bare W(110), reaction C11H26NSi* → C8H17* + C3H9NSi* at a full inhibitor layer of (dimethylamino)dimethyl(octyl)silane (bound by SiMe2(nOct)(NMe2) → SiC11H26N* + CH3*; 1.3 per nm²), 1.48 nm² cell
functional: transition-state theory on r²SCAN+rVV10
remark: this method missed its lab check on layers' densities and losses; an unconfirmed saddle; the saddle may be that of another motion; with estimated vibrations
forward Arrhenius activation energy at 250 °C: 0.66 eV
log10 of the forward pre-exponential factor (in s⁻¹) at 250 °C: 13.5
log10 of the forward rate constant in s⁻¹ at 250 °C: 7.1
log10 of the forward turnover frequency in s⁻¹ at 250 °C, neglecting the reverse reaction: 7.1

a-HfO₂ (6.7 OH/nm²), H2O adsorbed on a full inhibitor layer of iodoethane (bound by EtI → C2H5* + I*; 1.7 per nm²), 10 Pa gas pressure, 1.19 nm² cell
functional: transition-state theory on HSE06-D3(BJ)//r²SCAN+rVV10
remark: r2SCAN+rVV10 missed its lab check on layers' densities and losses; one patch of a glass that a learned potential made
log10 of the fractional coverage of physisorbed or chemisorbed intact molecules in equilibrium with the gas at 250 °C, not counting reactions: -5.5

a-Si₃N₄ with 4.3 NH₂/nm² and 4.3 NH/nm², reaction [C9H21NO3Si]H* + Ru(EtCp)2 → [C9H21NO3Si]Ru(EtCp)* + EtCpH (Ru(EtCp)2 = bis(ethylcyclopentadienyl)ruthenium) at a full inhibitor layer of (3-aminopropyl)triethoxysilane (bound by APTES → SiC9H22NO3* + H*; 1.7 per nm²), less one molecule per cell,, 1.16 nm² supercell
functional: r²SCAN+rVV10
remark: one patch of a glass that a learned potential made; the slab has a lower form
H–C distance between the reacting atoms in the transition state: 1.26 Å
Ru–N distance between the reacting atoms in the transition state: 2.12 Å
N–H distance between the reacting atoms in the transition state: 1.48 Å
reacting Ru-C distance at the transition state, shortest of 5: 2.16 Å
longest of the 5 reacting Ru–C distances at the transition state: 3.24 Å

Si(100)-(2×1) surface with one NH₂ and one H per dimer and all NH₂ groups aligned on one side of the row, reaction Si-H* + Hf(MeCp)2Me(OMe) → Si-Hf(MeCp)2(OMe)* + CH4 (Hf(MeCp)2Me(OMe) = methoxo(methyl)bis(methylcyclopentadienyl)hafnium), 1.18 nm² supercell
functional: optB88-vdW//r²SCAN+rVV10
remark: not checked against measurements
ΔE, separated reactants → separated products: -0.83 eV
ΔEr for non-interacting reactants going to non-interacting products, with the surface annealed: -1.03 eV